Simulation summary

According to r2SCAN shifted to the HSE06 gap, RbTlNpF6 [P-31c] has an E_onset (direct absorption, α = 1/μm) of 6.37 eV, a calculated absorption onset energy minus bandgap of 2.23 eV, an E_onset (direct absorption, α = 10/μm) of 6.66 eV, a coefficient of direct absorption for 589 nm light of 0.00 per μm and a photovoltaic efficiency limit of a 0.5 μm film from direct optical transitions of 0.0 %.
According to r2SCAN+U, La2NiTiO6 [R-3] has a splitting between the top valence band and the next same-spin band of 0.01 eV.
According to DFT-r2SCAN, Ba3ScTe2O9 [P-3m1] has a DOS at the Fermi level (SOC included) of 0.12 per eV per atom.
At the DFT-r2SCAN level, Ti6Be23 [Fm-3m] shows an average volume of titanium atoms by Bader partitioning of 11.6 Å^3 and an average volume of beryllium atoms by Bader partitioning of 5.8 Å^3.
At the DFT-HSE06 level, Sr6RhRu2O12 [C2/m] shows a calculated bandgap energy of 0.77 eV.
At the DFT-r2SCAN level, Sc3RhB7 [Cmcm] shows an orbital-resolved DOS at EF for Sc 3d (eV⁻¹ per Sc atom) of 0.54, an orbital-resolved DOS at EF for Rh 4d (eV⁻¹ per Rh atom) of 0.48 and an orbital-resolved DOS at EF for B 2p (eV⁻¹ per B atom) of 0.10.
At the r2SCAN+rVV10 shifted to the HSE06 gap level, Ga2TeSe2 [Cc] shows a RI at 589 nm (along a) of 3.04, a refractive index at 589 nm normal to the ab plane of 3.17 and a refractive index nb at 589 nm of 3.20.
At the DFT-r2SCAN level, Tl2LaYSe4 [P2/m] shows a band gap Eg neglecting spin-orbit coupling (r2SCAN) of 1.57 eV.
At the r2SCAN + spin-orbit coupling level, RbSb3Se5 [Pnma] shows a valence-band spin splitting Δv of 0.00 meV, a spin-splitting parameter α of the valence band of 0.00 eV Å, a spin splitting ΔCB of 0.00 meV and a spin-splitting coefficient αCB of 0.00 eV Å.
At the r2SCAN+rVV10 level, Bi4(P2S6)3 [P21/c] shows a hole effective mass at 10° from the normal to the bc plane of 1.0 m_e, a m* of holes at 10° from the c-axis of 1.6 m_e and a hole eff. mass (b direction) of 1.7 m_e.
According to DFT-r2SCAN, Cs2Rb2RhO4 [C2/m] has a 46 component of the elastic stiffness tensor in Voigt notation of 0.6 GPa.
According to DFT-HSE06, Ba2MnTaO6 [I4/mmm] has a calculated Eg (direct) of 2.90 eV and a calculated band gap with SOC of 2.55 eV.